DFT results

rev-vdW-DF2 run on the reaction MoOI2* → MoOI* + I* on Mo(321) (remark: this method puts whole depositions too far uphill; a bond is so stretched that an adsorbate may be little more than its pieces) finished: reaction energy (each species adsorbed separately) = -0.28 eV
r2SCAN run on hydrogen-occupied oxygen vacancy (one H) in amorphous InGaZnO4, Fermi level at the conduction-band minimum, relative to ½O2 and ½H2 (remark: a learned potential made the glass; not checked against measurements) finished: standard deviation over sites of the formation energy (charge +1) = 0.33 eV
HSE06-D3(BJ)//r²SCAN+rVV10 run on amorphous WO3 with an OH density of 4.1 nm⁻², as a model of native W oxide, reaction O-H* + Hf(NMe2)4 → O-Hf(NMe2)3* + HNMe2 (Hf(NMe2)4 = tetrakis(dimethylamido)hafnium) at a full inhibitor layer of trimethoxy(propyl)silane (bound by Si(nPr)(OMe)3 + H* → SiC5H13O2* + CH4O; 2.0 per nm²), supercell area of 1.46 nm² (remark: not checked against measurements; from a constrained structure, not a true saddle; its electronic state is in doubt; one patch of a glass that a learned potential made) finished: transition-state energy (relative to the separated reactants) = 0.40 eV, activation barrier (from the adsorbed state) = 1.02 eV, shift of the transition-state energy by the inhibitor (inhibited less uninhibited surface, each at its best site) = 1.65 eV
r²SCAN on HSE06 geometries run on Si, Cr at a substitutional site, charge 0, spin 1, about Td symmetry, nucleus: Cr with 4 Si at 2.44 to 2.45 Å, part of the defect and with the most spin (remark: may be spin-contaminated) finished: net spin on the atom (in its Voronoi cell) = 3.055 electrons
HSE06-D3(BJ)//r²SCAN+rVV10 run on bare siloxane-terminated α-quartz SiO2(0001), reaction BCl3 → BCl2* + Cl* (dissociative adsorption), simulation cell of area 1.44 nm² (remark: not checked against measurements) finished: adsorption energy before reaction (negative if bound) = -0.42 eV
r²SCAN+rVV10 run on one Co atom on free-standing pristine monolayer 1T-HfS2, at the transition state for passing through finished: distance from the sheet's mid-plane = 0.62 Å, Bader charge of Co = 0.27 e, Hirshfeld moment of Co = 1.32 μB, net spin moment = 1 μB, shortest Co-S distance = 2.18 Å, shortest Co-Hf distance = 2.37 Å
HSE06 ΔSCF on r²SCAN+rVV10 geometries run on OH-terminated m-HfO2(-111) (terminal OH: 2.3 nm⁻², bridging OH: 2.3 nm⁻²), surface Hf atom (bonded to 6 O, and to F of the adsorbate; 1.9 Å below the adsorbate-free surface's top heavy atom) beside intact adsorbed CHF3, θ = 0.76 nm⁻² (remark: its lab check passed, but had no case like this; less sure for a transition metal in a compound) finished: core-level Hf 4f7/2 binding-energy shift (relative to the substrate's own line) = 0.27 eV
HSE06 ΔSCF on r²SCAN+rVV10 geometries run on gaseous 1-isopropylcyclopentadiene (iPrCpH), C atom (bonded to H and 2 C; C-C 1.35 to 1.46 Å; the lower in binding energy of 2 such), isolated molecular species finished: core-level C 1s binding energy (from the vacuum level, calibrated to one measured line) = 289.84 eV, core-level C 1s binding-energy shift (relative to C bonded to 4 H in gaseous CH4) = -1.00 eV
RPBE-D3//r²SCAN+rVV10 run on hexafluorobutadiene adsorbed on hydroxylated rutile SnO2(110), with 4.7 terminal OH and 4.7 bridging OH per nm², associative (non-dissociative) adsorption at 0.78 nm⁻² (remark: not checked against measurements; electrons probably enter the slab's conduction band, so it's sensitive to the cell and method; a lower structure may have been missed; depends on the slab's thickness; a bond of the surface opens) finished: adsorption energy (negative if bound) = -0.63 eV
optB88-vdW//rev-vdW-DF2 run on reaction Ru(CH3)F4* + H* → RuF4* + CH4* on the Ru(0001) surface (remark: this method puts whole depositions too far uphill) finished: reaction energy (each species adsorbed separately) = -0.14 eV
optB88-vdW//r²SCAN+rVV10 run on amorphous Al2O3 with 7.2 OH per 100 Å² of surface, inhibitor layer of ethanol (bound by EtOH + OH* → C2H5O* + H2O), supercell area of 1.11 nm² (remark: r2SCAN+rVV10 missed its lab check on layers' densities and losses; one patch of a glass that a learned potential made; the slab has a lower form) finished: saturation coverage (until sites run out or further molecules gain over 0.6 eV less than the first) = 5.4 molecules per nm²
harmonic transition-state theory on optB88-vdW//rev-vdW-DF2 run on decomposition of adsorbed CH2C to adsorbed CH2 and adsorbed atomic carbon over the Si-terminated (011) surface of MnP-structured RhSi (lattice constants b < a < c) (remark: the same calculation in rev-vdW-DF2 missed its lab check on barriers) finished: log10 of the forward rate constant in s⁻¹ (200 °C) = -8.1, log10 of the forward rate constant in s⁻¹ (300 °C) = -4.3, log10 of the forward rate constant in s⁻¹ (400 °C) = -1.7, log10 of the backward rate constant in s⁻¹ (300 °C, per site at unit coverages) = 3.6
harmonic transition-state theory on optB88-vdW//rev-vdW-DF2 run on the reaction CHCHC* → CHC* + CH* on Si-terminated IrSi(011) (axes b < a < c) (remark: the same calculation in rev-vdW-DF2 missed its lab check on barriers; the barrier may be far too high, as the path may not begin at the reactant's lowest pose) finished: log10 of the forward rate constant in s⁻¹ (200 °C) = -6.1, log10 of the forward rate constant in s⁻¹ (300 °C) = -2.7, log10 of the forward rate constant in s⁻¹ (400 °C) = -0.4, log10 of the backward rate constant in s⁻¹ (300 °C, per site at unit coverages) = 9.2
PBEsol run on Hf0.5Zr0.5O2, tetragonal, S.G. P42/nmc, 18.8% of cation sites occupied by Si, zero stress, one Hf13Zr13Si6O64 special quasirandom structure (SQS) (remark: not checked against measurements; the tetragonal cell is distorted, and is tetragonal only on average) finished: shortest edge of the pseudocubic cell = 4.971 Å, middle edge of the pseudocubic cell = 5.010 Å, longest edge of the pseudocubic cell = 5.227 Å
binary-encounter-Bethe (BEB) theory on Hartree-Fock orbitals with an ωB97M-V threshold run on gaseous Sc(OMe)3, name: trimethoxoscandium (remark: not checked against measurements; Hartree-Fock's electronic state may differ from DFT's) finished: electron-impact ionization rate coefficient (Maxwellian electrons, kT = 2 eV) = 2.9e-16 m³/s, electron-impact ionization rate coefficient (Maxwellian electrons, kT = 3 eV) = 2.6e-15 m³/s, electron-impact ionization rate coefficient (Maxwellian electrons, kT = 5 eV) = 1.8e-14 m³/s, electron-impact ionization rate coefficient (Maxwellian electrons, kT = 10 eV) = 1e-13 m³/s
scalar-relativistic PBE0 run on an isolated pair of neutral Cl and As atoms, lowest electronic state found, relative to the separate atoms (remark: not checked against measurements) finished: interaction energy (1.8 Å apart) = -1.557 eV, interaction energy (2 Å apart) = -3.032 eV
transition-state theory with Eckart tunneling on ωB97M-V//ωB97X-D3(BJ) run on protolytic elimination of HF from TaF5 + HCl to form TaClF4 in the gas phase (remark: this method missed its lab check on rates) finished: log10 of the rate constant in cm³ molecule⁻¹ s⁻¹ (100 °C, high-pressure limit) = -16.0, log10 of the rate constant in cm³ molecule⁻¹ s⁻¹ (200 °C, high-pressure limit) = -15.3, log10 of the rate constant in cm³ molecule⁻¹ s⁻¹ (300 °C, high-pressure limit) = -14.9, log10 of the rate constant in cm³ molecule⁻¹ s⁻¹ (400 °C, high-pressure limit) = -14.5
HSE06 run on rutile TiO2 (P42/mnm), Al on Ti's site next to a vacancy of O, charge 0, spin 1/2, about C1 symmetry, nucleus: Ti with 6 O at 1.99 to 2.08 Å, with the most spin (remark: hardly checked against measurements for such a metal; the orbital term is left out, and may be large) finished: axial ⁴⁷Ti hyperfine coupling b (A∥ = a + 2b) = 13.5 MHz